| crystal | symmetry | system | functional | remark | result |
|---|---|---|---|---|---|
| Fe6Co | I4/mmm | (101) surface, 8.3 Å film | EAM (force field) | - | specific surface energy 1.81 J m⁻² |
| ZrSn₂S₂Se₄ | - | isolated sheet | r²SCAN | doubtful | VBM depth below vacuum 6.37 eV |